Computed values

aqueous half-reaction [TiF5(OH)]²⁻ + H⁺ + e⁻ ⇌ [TiF5(H2O)]²⁻; r2SCAN-D4/SMD//B3LYP-D4 with no outer waters (remark: the same calculation in ωB97M-V/SMD missed its lab check; the method's mean absolute error on like measurements is 0.26 V); standard reduction potential vs SHE -1.24 V
otherwise clean GaAs(110), reaction AsH2C(CH3)3(g) + CH3* → AsHC(CH3)3* + CH4(g) (exchange with a surface group; the molecule's H atom bonds to the surface group's C atom, and the rest of the molecule stays on the surface) at a surface Ga atom, a neighbouring As bears H, 1.35 nm² cell; r2SCAN+rVV10 (remark: not checked against measurements); adsorption energy before reaction (negative if bound) -1.10 eV; reaction energy (from the separated reactants to the separated products) -0.90 eV; reaction energy (from the separated reactants to the separated products, at the best site found) -0.98 eV; reaction energy (from the separated reactants to the adsorbed products, before desorption) -1.11 eV; desorption energy of the gaseous product 0.21 eV
gaseous Si(OMe)3(OiPr), name: isopropoxytrimethoxysilane; binary-encounter-Bethe (BEB) theory on G0W0 levels//ωB97X-D3(BJ) (remark: not checked against measurements); electron-impact ionization rate coefficient (Maxwellian electrons, kT = 2 eV) 3.7e-16 m³/s; electron-impact ionization rate coefficient (Maxwellian electrons, kT = 3 eV) 3.7e-15 m³/s; electron-impact ionization rate coefficient (Maxwellian electrons, kT = 5 eV) 2.8e-14 m³/s; electron-impact ionization rate coefficient (Maxwellian electrons, kT = 10 eV) 1.7e-13 m³/s
a shorted capacitor of wurtzite AlN (0001) between Pt(111) electrodes, 8 cation planes thick, fcc Pt strained to fit the film, abrupt single-domain model, with 1 N removed and 1 O added for each outermost cation at its top interface, polarized away from the top interface; LDA on r2SCAN+rVV10 geometries (remark: not checked against measurements; an electrode reconstructed; an electrode reconstructed in the reference capacitor; includes any change in the interface's reconstruction); energy change from the stoichiometric interface (relative to N2 and O2 at 0 K, uncorrected) -3.03 eV per N replaced